Calculated properties

At the HSE06 hybrid DFT level, a (100)-cut slab of RuIn3 (ca. 10 Å thick, outermost indium exchanged for thallium) (remark: doubtful: this k-mesh is coarse for a metal) shows a work function of 3.97 eV.
At the HSE06 hybrid DFT level, the (10-10) surface of LaScPd2Ga2 (space group P-3m1) (3.8 Å film) shows a work function of 4.07 eV.
At the r2SCAN meta-GGA level, a (100)-oriented surface of TiVN (space group P4/nmm, no. 129) (thickness t = 4.5 Å) shows a work function of 3.42 eV.
At the GGA-PBEsol level, a (110)-oriented surface of FeCo2Ni (space group P4mm, no. 99) (thickness t = 3.5 Å) shows a work function of 4.80 eV.
At the HSE12 level, a (010)-cut slab of Hf3Pd2NiGaAl2 (approximately 12 Å in thickness, {10-10}-oriented in the parent hexagonal frame, copper in place of the outermost palladium) shows a work function of 3.94 eV.
At the HSE06 hybrid DFT level, the (100) surface of LaIrSbO (space group P4/nmm) (8.4 Å film) shows a work function of 3.56 eV.
According to HSE06 hybrid DFT, substitutional tantalum on the niobium site in a sheet of NbAsSe5 (1 in every 4 substituted) (remark: doubtful: the k-mesh, or the interpolation on it, may be too coarse) has a work function of 4.88 eV.
According to HSE06 hybrid DFT, the (10-10) surface of Y3Pd2Sn3 (space group P-62m) (13.1 Å film) has a work function of 3.57 eV.
According to WC, the (11-20) surface of NiAs-type TiSe (space group P63/mmc) (10.1 Å film) has a work function of 3.82 eV.
At the r2SCAN+rVV10 level, the (010) surface of Co2Pt6Ni (space group Fmmm) (11.2 Å film) shows a work function of 5.43 eV.
According to GGA-PBEsol, a (001)-oriented surface of Ti2Ge (space group I4/mmm, no. 139) (thickness t = 7.1 Å) has a work function of 3.59 eV.
According to DFT-LDA, the (100) surface of CaNi2P4 (space group Fddd) (3.8 Å film) has a work function of 4.58 eV.
At the HSE06 hybrid DFT level, a (100)-cut slab of PdGa3 (ca. 8 Å thick, outermost gallium exchanged for aluminum) shows a work function of 4.00 eV.
According to r2SCAN meta-GGA, the (110) surface of NbCo4Al5 (space group P4/mmm) (4.0 Å film) has a work function of 4.63 eV.
According to r2SCAN meta-GGA, a (101)-oriented surface of Mn2NiAl3 (space group P4/mmm, no. 123) (thickness t = 8.0 Å) has a work function of 4.11 eV.
At the vdW-DF level, the (10-11) surface of Ta6Nb (space group R-3) (8.2 Å film) shows a work function of 3.63 eV.